Crystal  Space group  Method  Volume [Å³/atom]
FeIr4Zn2Sn  P4/mmm  r2SCAN meta-GGA  14.3
Mg4RhAg2  R-3m  r2SCAN meta-GGA  18.8